When PtAg3 in Pm-3m (grain-boundary-free, perfectly rough surfaces (p = 0), orientationally averaged) is calculated with RPBE + a Boltzmann size-effect model (remark: not checked against measurements; its bulk resistivity comes from a calculation that missed its lab check), the ρ(295 K) of a square wire, w = h = 5 nm is 25.2 micro-ohm cm, the ρ(295 K) of a square wire, w = h = 10 nm is 14.3 micro-ohm cm, the ρ(295 K) of a square wire, w = h = 20 nm is 8.74 micro-ohm cm and the ρ(295 K) of a square wire, w = h = 50 nm is 5.31 micro-ohm cm.

When LuRu in Pm-3m (grain-boundary-free, perfectly rough surfaces (p = 0), orientationally averaged) is calculated with r2SCAN + a Boltzmann size-effect model (remark: not checked against measurements; its bulk resistivity comes from a calculation that missed its lab check), the ρ(295 K) of a square wire, w = h = 5 nm is 22.1 micro-ohm cm, the ρ(295 K) of a square wire, w = h = 10 nm is 14.5 micro-ohm cm, the ρ(295 K) of a square wire, w = h = 20 nm is 10.6 micro-ohm cm and the ρ(295 K) of a square wire, w = h = 50 nm is 8.30 micro-ohm cm.

We ran r2SCAN + a Boltzmann size-effect model on YNi4Si in Cmmm ((111) top surface, current along [1-10], single crystal, fully diffuse surfaces, setting with a < b) (remark: not checked against measurements; its bulk resistivity comes from a calculation that missed its lab check) and found that its ρ(295 K) of a square wire, w = h = 5 nm is 31.1 micro-ohm cm, its ρ(295 K) of a square wire, w = h = 10 nm is 22.4 micro-ohm cm and its ρ(295 K) of a square wire, w = h = 20 nm is 18.0 micro-ohm cm.

We ran r2SCAN + a Boltzmann size-effect model on C54 TiGe2 in Fddd ((010) top surface, current along [100], single crystal with fully diffuse surfaces, with a the shortest axis and c the longest) (remark: not checked against measurements; its bulk resistivity comes from a calculation that missed its lab check) and found that its ρ(295 K) of a square wire, w = h = 5 nm is 37.0 micro-ohm cm, its ρ(295 K) of a square wire, w = h = 10 nm is 24.9 micro-ohm cm and its ρ(295 K) of a square wire, w = h = 20 nm is 18.7 micro-ohm cm.

When B19 MoIr in Pmma (averaged over orientations, single crystal with fully diffuse surfaces) is calculated with PBEsol + a Boltzmann size-effect model (remark: not checked against measurements; its bulk resistivity comes from a calculation that missed its lab check), the ρ(295 K) of a square wire, w = h = 5 nm is 24.0 micro-ohm cm, the ρ(295 K) of a square wire, w = h = 10 nm is 16.8 micro-ohm cm, the ρ(295 K) of a square wire, w = h = 20 nm is 13.2 micro-ohm cm and the ρ(295 K) of a square wire, w = h = 50 nm is 11.1 micro-ohm cm.

We ran r2SCAN + a Boltzmann size-effect model on LaOs2Si2 in I4/mmm (single-crystalline, (001) top surface, in-plane current with I ⟂ [100], specularity parameter p = 0 at all surfaces) (remark: not checked against measurements; its bulk resistivity comes from a calculation that missed its lab check) and found that its ρ(295 K) of a square wire, w = h = 5 nm is 79.6 micro-ohm cm, its ρ(295 K) of a square wire, w = h = 10 nm is 52.6 micro-ohm cm and its ρ(295 K) of a square wire, w = h = 20 nm is 38.9 micro-ohm cm.

When AgAuZn2 in Fm-3m ((110) top surface, current along [1-10], single crystal with fully diffuse surfaces) is calculated with r2SCAN + a Boltzmann size-effect model (remark: not checked against measurements; its bulk resistivity comes from a calculation that missed its lab check), the ρ(295 K) of a square wire, w = h = 5 nm is 24.6 micro-ohm cm, the ρ(295 K) of a square wire, w = h = 10 nm is 15.3 micro-ohm cm and the ρ(295 K) of a square wire, w = h = 20 nm is 10.7 micro-ohm cm.

When RuSb in Pnma (single-crystalline, (101) top surface, in-plane current with I ⟂ [010], specularity parameter p = 0 at all surfaces) is calculated with r2SCAN + a Boltzmann size-effect model (remark: not checked against measurements; its bulk resistivity comes from a calculation that missed its lab check), the ρ(295 K) of a square wire, w = h = 5 nm is 107 micro-ohm cm, the ρ(295 K) of a square wire, w = h = 10 nm is 94.7 micro-ohm cm and the ρ(295 K) of a square wire, w = h = 20 nm is 88.5 micro-ohm cm.

We ran r2SCAN + a Boltzmann size-effect model on Pt2Si in I4/mmm (averaged over orientations, single crystal with fully diffuse surfaces) (remark: not checked against measurements; its bulk resistivity comes from a calculation that missed its lab check) and found that its ρ(295 K) of a square wire, w = h = 5 nm is 33.3 micro-ohm cm, its ρ(295 K) of a square wire, w = h = 10 nm is 19.0 micro-ohm cm, its ρ(295 K) of a square wire, w = h = 20 nm is 11.7 micro-ohm cm and its ρ(295 K) of a square wire, w = h = 50 nm is 7.14 micro-ohm cm.

When Al2NiSc in Cmcm (single-crystalline, (011) top surface, I ∥ [100], specularity parameter p = 0 at all surfaces) is calculated with r2SCAN + a Boltzmann size-effect model (remark: not checked against measurements; its bulk resistivity comes from a calculation that missed its lab check), the ρ(295 K) of a square wire, w = h = 5 nm is 26.9 micro-ohm cm, the ρ(295 K) of a square wire, w = h = 10 nm is 19.1 micro-ohm cm and the ρ(295 K) of a square wire, w = h = 20 nm is 15.1 micro-ohm cm.

When LiAg2Ge in Fm-3m (single-crystalline, (111) top surface, in-plane current with I ⟂ [10-1], specularity parameter p = 0 at all surfaces) is calculated with r2SCAN + a Boltzmann size-effect model (remark: not checked against measurements; its bulk resistivity comes from a calculation that missed its lab check; the phonons aren't converged), the ρ(295 K) of a square wire, w = h = 5 nm is 35.9 micro-ohm cm, the ρ(295 K) of a square wire, w = h = 10 nm is 24.3 micro-ohm cm and the ρ(295 K) of a square wire, w = h = 20 nm is 18.6 micro-ohm cm.

When V3B4 in Immm (averaged over orientations, single crystal with fully diffuse surfaces) is calculated with r2SCAN + a Boltzmann size-effect model (remark: not checked against measurements; its bulk resistivity comes from a calculation that missed its lab check), the ρ(295 K) of a square wire, w = h = 5 nm is 28.5 micro-ohm cm, the ρ(295 K) of a square wire, w = h = 10 nm is 19.1 micro-ohm cm, the ρ(295 K) of a square wire, w = h = 20 nm is 14.4 micro-ohm cm and the ρ(295 K) of a square wire, w = h = 50 nm is 11.7 micro-ohm cm.